Simulation summary

Task: estimate the DFT-PBEsol result for V5W3 in Cmmm (remark: without LO-TO splitting).
Answer: highest zone-center phonon frequency 299 cm⁻¹

Task: estimate the DFT-HSE06 result for Ba2HfS2Se2 in I4/mmm (under biaxial strain of +2.4% in the (001) plane, other dimensions fixed) (remark: without LO-TO splitting).
Answer: highest zone-center phonon frequency 294 cm⁻¹

Task: estimate the DFT-PBEsol result for CsNa2Sb in R3m (remark: without LO-TO splitting).
Answer: highest zone-center phonon frequency 190 cm⁻¹

Task: estimate the DFT-HSE06 result for Cr2Pt in Fd-3m.
Answer: density of states within about 0.2 eV of the Fermi level 0.811 states/eV per atom, shear modulus (Hill average) 90.26 GPa, Young's modulus (Hill average) 244.6 GPa, elastic constant C11 436.6 GPa, elastic constant C12 202.9 GPa and elastic constant C44 75.88 GPa

Q: What does DFT-HSE06 give for Ta2Au in Fmmm?
A: The density of states within about 0.2 eV of the Fermi level is 0.476 states/eV per atom and the mean Fermi velocity is 6.176 10⁵ m/s.

Q: What does AM05 give for Y3HfAl8 in P3m1 (on the lattice of Sc3HfAl8)?
A: The density of states within about 0.4 eV of the Fermi level is 0.495 states/eV per atom.

Task: estimate the r2SCAN+D3(BJ) result for BaMgB2O5 in C2.
Answer: static dielectric constant 7

Task: estimate the DFT-r2SCAN result for ordered Ge0.25Si0.75 in Fmm2.
Answer: theoretical band gap 0.3 eV

Task: estimate the DFT-PBEsol result for ScAg2Si2 in I4/mmm.
Answer: volume 17 Å³ per atom

Q: What does MS-PBEl give for Hf4NiGe in I422 (remark: doubtful: the average over energy may be far from the value at the Fermi level itself, and can even change the other way)?
A: The density of states within about 0.2 eV of the Fermi level is 1.151 states/eV per atom.

Task: estimate the DFT-PBEsol result for Ag2CuGeS4 in I-4.
Answer: lowest optical phonon at the zone centre (negative if imaginary) 44.94 cm⁻¹, resistivity from phonons at 300 K (in the basal plane) 75.79 μΩ cm, resistivity from phonons at 300 K (along c) 87.23 μΩ cm, electron-phonon coupling constant λ 0.433 and electrons' mean free path at 300 K 3.734 nm

Q: What does DFT-PBEsol give for CsTiO6Cl in P312 (+1.2% isotropic strain within the (0001) plane)?
A: The energy relative to the unstrained cell is 3.256 meV/atom and the mean in-plane stress, positive in tension is 2.812 GPa.